Crystal	Symmetry	measured	Functional	Result
indium telluride (In2Te3)	P21/c	In2Te3 (F-43m): smallest direct gap = 1.14 eV (298 K)	HSE06	computed Eg (direct) 1.54 eV
NO3Cl	P21	-	rev-vdW-DF2	computed Eg (direct) 2.93 eV
K3Cu3PN	R3m	-	HSEsol	computed Eg (direct) 2.18 eV; density ρ 3.50 g/cc; energy relative to competing phases 115 meV atom⁻¹
HfTeSe2	P21/m	-	HSE06	computed Eg (direct) 0.34 eV
Ba3In2O5Cl2	I4/mmm	-	HSE06	computed Eg (direct) 3.86 eV
Li5BC2	R-3m	-	HSE06	computed Eg (direct) 2.85 eV
Cs2HgPb intermetallic	Cmcm	-	PBE	computed Eg (direct) 0.24 eV
LiBaP	P-6m2	-	HSE06	computed Eg (direct) 1.37 eV